orthorhombic InGaPAs(010) slab (Pmm2), film 10.2 angstroms in thickness / PBEsol / surface energy 0.7 J/m²
Ni3Fe (P63/mmc), (0001) surface, 4.0 Å film / EAM (force field) / surface energy 1.6 J/m²
Zr4TiIn5 (P4/mmm), (110) surface, 6.5 Å film / BEEF-vdW (remark: doubtful: it includes the strain energy of another functional's geometry) / surface energy 1.3 J/m²
Ba2MgSn6 (P-3m1), (11-20) surface, 6.9 Å film / HSE06 (remark: doubtful: it includes the strain energy of another functional's geometry) / surface energy 0.5 J/m²